Calculations on the chalcopyrite AIS (101) surface (against: CdS) with band alignment (HSE06, as a correction to r2SCAN+rVV10) yield a barrier for electrons from CdS by HSE06 of -0.25 eV, a barrier for holes from CdS by HSE06 of -0.43 eV and a limiting barrier from CdS by HSE06 of -0.43 eV.